First-principles data

| Crystal | Symmetry | Case | Theory | Result |
|---|---|---|---|---|
| Y5AgIn4 | P4/mmm | (110) surface, 10.0 Å film | r2SCAN meta-GGA | DOS near EF (about ±0.2 eV) 0.690 states/eV per atom |
| AgIn4 (001) | I4/m, #87 | 4.9 Å film | r2SCAN meta-GGA | γ_surf 0.43 J m-2 |